Simulation summary

Formula, Space group, Case, Method, Remark, Result
SrMgO4, C2, -, r²SCAN, -, average distance from the Mg site to its 8 nearest neighbors 2.276 Å
CdZnS2, P3m1, -1% biaxial strain in the (0001) plane, PBEsol, -, min. optical phonon freq. at Γ (imag. as negative) 51.09 cm-1
ordered BaS0.5Te0.5, R-3m, -, PET-MAD-S 1.6 (machine-learned potential), -, "lattice thermal conductivity (κxx + κyy + κzz)/3 at 300 K 2.999 W/(m·K); lattice thermal conductivity perpendicular to the c axis at 300 K 2.701 W/(m·K); c-axis lattice thermal conductivity at 300 K 3.595 W/(m·K); isotopically pure lattice thermal conductivity κ_pure at 300 K, averaged over x, y and z 3.027 W/(m·K)"
WTi3N4, Pmm2, -, HSE06, -, density of states N(E) averaged over approximately EF ± 0.2 eV 0.064 states/eV per atom; DOS spin polarization near EF -34.11 %; largest atomic spin magnetic moment 0.592 μ_B
ordered Mg2Sn0.5Si0.5O4, F-43m, -, rMS-RPBEl, -, ΔEf -2.34 eV per atom
Hf3TaN4, Pmm2, -, rev-vdW-DF2, -, density of states N(E) averaged over approximately EF ± 0.2 eV 0.316 states/eV per atom
Ba3Lu2O6, I4/mmm, -, r²SCAN+D3(BJ)-ATM, -, harmonic average of the effective mass of holes over crystal directions 1.560 m_e
Ta4VC2N3, P3m1, -, r²SCAN, doubtful, c-axis electron-phonon resistivity at 300 K 587.0 μΩ-cm
Hf2ZrS2Te3Se, Cm, -, rMS-RPBEl, -, density of states N(E) averaged over approximately EF ± 0.4 eV 0.187 states/eV per atom
KNa2PO3S, Cm, under biaxial strain of -1.5% in the (001) plane, r²SCAN, -, a-axis lattice constant 7.557 Å; length of lattice vector b 7.784 Å; cell length c 5.504 Å; density ρ 2.532 g/cm^3; average nearest-neighbor distance 1.949 Å; minimum first-shell distance around O 1.534 Å
In3BP4, Amm2, -, HSE06, -, ΔEf -0.06 eV per atom
RbK2OCl, P4/mbm, -, r²SCAN, -, static dielectric constant ε0 10.8
YScAs2, R-3m, -, LDA, -, density of states N(E) averaged over approximately EF ± 0.2 eV 0.137 states/eV per atom
PdSn2, Fm-3m, uniaxial strain ε = -1.5% along [001], PET-OMAD-S (machine-learned potential), without LO-TO splitting, ω_max(Γ) 140 cm-1
ordered In0.25Ga0.75P0.25As0.75, Amm2, -, r²SCAN, without LO-TO splitting, ω_max(Γ) 314 cm-1
TaCu3, Fm-3m, -, RPA@r²SCAN, -, ΔEf 0.14 eV per atom